DFT results

[DD-PBE0 on HSE06 geometries] m-hafnium oxide, ruthenium-on-hafnium substitution (Ru_Hf), charge 0, spin 1, about C1 symmetry, nucleus: Ru with 6 O at 1.92 to 2.19 Å, part of the defect and with the most spin: atomic spin population (Voronoi partitioning) = 1.573 electrons